formula & space group & case & method & result \\
\hline
C5H4N2O3Te2 & P-1 & - & r2SCAN+D3(BJ) & orientationally averaged effective hole mass (harmonic average) 2.238 m_0 \\
LaCuSb & P63/mmc & in the LaAuSb lattice & r²SCAN & average nearest-neighbor distance 2.918 Å; avg. NN distance at the Cu site (7 neighbors) 2.903 Å \\